First-principles data

Compound  System  Method  Remark  Result
a-Ta3N5  reaction Ta-N + CH3OH → Ta-OCH3 + H-N of one molecule with one Ta-N bond, at one representative 2.04 Å Ta–N bond, attacked Ta coordinated by 6 N, leaving N by 4 Ta at 99°, 112° and 127° to that bond  r2SCAN+rVV10  a learned potential made the glass; the molecule splits at another bond first; the attacked bond doesn't fully break  calculated Eg (supercell, Γ, product state) 1.61 eV
a-InGaZnO4  reaction In-O + HBr → In-Br + H-O of one molecule with one In-O bond, one In–O bond (2.19 Å, chosen for a low saddle-point energy), In under attack 6-fold coordinated by O, leaving O shared by 1 Zn and 3 In at 93°, 98° and 128° to the bond  r2SCAN+rVV10  a learned potential made the glass  calculated Eg (Γ point, unreacted cell without the molecule) 1.43 eV